{"formula": "interstitial H near the interface of nitrided SiO2 on Si(110)", "case": "0.5 Å inside a-SiO2 from interface 1, coordinated by 1 N (q = +1) or 1 Si (q = -1)", "xc": "r2SCAN", "remark": "one site in one model; a metastable level in HSE06; the H stays a proton, with its electrons on the stack's own atoms; the same calculation in HSE06 missed its lab check", "transition level above valence band of Si (0/-1) [eV]": 0.70}
{"formula": "H interstitial near the Si(001) interface with Al2O3", "case": "0.5 Å into the amorphous Al2O3 from interface 1, the upper (001) face of Si against Al2O3, bonded to 1 O at charge +1, bonded to 1 Al at charge -1", "xc": "HISS", "remark": "one site in one model; its depth differs with its charge; the same calculation in HSE06 missed its lab check", "transition level above valence band of Si (+1/-1) [eV]": 1.27}
{"formula": "substitutional P on the Si site with added H near the HfO2/Si(001) interface", "case": "8.5 Å deep in Si, interface 1, top HfO2/Si(001) interface", "xc": "TASK", "remark": "one site in one model; one charge is only metastable; the passivant doesn't stay bonded at the defect; the same calculation in HSE06 missed its lab check", "transition level above valence band of Si (+1/0) [eV]": -0.03}
{"formula": "near-interfacial oxygen vacancy in the HfSiO4/Si(001) system", "case": "2.9 Å into amorphous HfSiO4 from interface 2, the lower (001) face of Si against HfSiO4, site bonded to 3 Hf", "xc": "r2SCAN", "remark": "one site in one model; includes a wider rearrangement of the stack; not converged with the cell's size; a lower structure may be missing; the same calculation in HSE06 missed its lab check", "transition level above valence band of Si (+2/0) [eV]": 0.28}
{"formula": "interstitial O near the interfaces of the ZrO2/SiO2 stack on Si(001)", "case": "0.2 Å into the amorphous SiO2 from interface 3, the second interface of SiO2 with ZrO2, bonded to 1 O + 2 Zr at charge 0, bonded to 2 Zr at charge -2", "xc": "HSE06", "remark": "one site in one model; one charge is only metastable; the defect moves or rebonds away from this site; not converged with the cell's size; its depth differs with its charge; this method missed its lab check", "transition level above valence band of Si (0/-2) [eV]": -0.80, "transition level below conduction band of Si (0/-2) [eV]": 1.93, "transition level above valence band of amorphous ZrO2 (0/-2) [eV]": 2.49, "transition level below conduction band of amorphous ZrO2 (0/-2) [eV]": 2.57, "transition level above valence band of amorphous SiO2 (0/-2) [eV]": 3.04, "transition level below conduction band of amorphous SiO2 (0/-2) [eV]": 4.43}
{"formula": "vacancy on the Si site with added H near the Si3N4/Si(001) interface", "case": "in the silicon, 3.8 Å away from interface 1", "xc": "TASK", "remark": "one site in one model; a broken-symmetry spin state; the same calculation in HSE06 missed its lab check", "transition level above valence band of Si (0/-1) [eV]": 0.74, "transition level above valence band of Si (-1/-2) [eV]": 0.98}
{"formula": "single Si vacancy in the near-interface region of Si2N2O on (001)-oriented Si", "case": "5.0 Å into Si from interface 2, 4-fold Si-coordinated site", "xc": "HISS", "remark": "one site in one model; a nearby site is lower; a lower state of another sort isn't counted; its rebonding leaves an atom further out short of a bond; not converged with the cell's size; the same calculation in HSE06 missed its lab check", "transition level above valence band of Si (+2/+1) [eV]": 0.03, "transition level above valence band of Si (+1/0) [eV]": 0.22}
{"formula": "interstitial O near the interfaces of the Hf0.5Zr0.5O2/SiO2 stack on Si(001)", "case": "1.5 Å into the amorphous SiO2 from interface 2, the first interface of SiO2 with Hf0.5Zr0.5O2, bonded to 1 O + 1 Si at charge 0, bonded to 2 Si at charge -2", "xc": "HSE06", "remark": "one site in one model; one charge is only metastable; the defect moves or rebonds away from this site; not converged with the cell's size; its depth differs with its charge; this method missed its lab check", "transition level above valence band of Si (-1/-2) [eV]": -1.22, "transition level below conduction band of Si (-1/-2) [eV]": 2.35, "transition level above valence band of amorphous SiO2 (-1/-2) [eV]": 2.37, "transition level below conduction band of amorphous SiO2 (-1/-2) [eV]": 5.10, "transition level above valence band of amorphous Hf0.5Zr0.5O2 (-1/-2) [eV]": 1.88, "transition level below conduction band of amorphous Hf0.5Zr0.5O2 (-1/-2) [eV]": 3.43}
{"formula": "near-interface V_Ge at pseudomorphic Ge on the (001) face of Si", "case": "8.0 Å into Ge from interface 1, 4-fold Ge-coordinated site", "xc": "HSE06", "remark": "one site in one model; this method missed its lab check", "transition level above valence band of Si (-1/-2) [eV]": 1.24, "transition level below conduction band of Si (-1/-2) [eV]": -0.11}
{"formula": "vacant O site near the interface of the Al2O3/SiO2 stack on the (001) face of Si", "case": "0.9 Å into amorphous SiO2 from interface 4, the lower (001) face of Si against SiO2, site bonded to 2 Si", "xc": "TASK", "remark": "one site in one model; one charge is only metastable; includes a wider rearrangement of the stack; not converged with the cell's size; the same calculation in HSE06 missed its lab check", "transition level above valence band of Si (+1/0) [eV]": -2.65}
{"formula": "substitutional C on the Si site with added H near the Si4O5N2/Si(001) interface", "case": "in the silicon, 3.5 Å away from interface 1", "xc": "TASK", "remark": "one site in one model; the same calculation in HSE06 missed its lab check", "transition level above valence band of Si (0/-1) [eV]": 0.92}
{"formula": "Ni on Si's site near the interface of pseudomorphic Si0.75Ge0.25 on Si(001)", "case": "1.9 Å into the Si from interface 1, at a site bonded to 4 Si", "xc": "HSE06", "remark": "one site in one model", "transition level above valence band of Si (-1/-2) [eV]": 1.02, "transition level below conduction band of Si (-1/-2) [eV]": 0.11}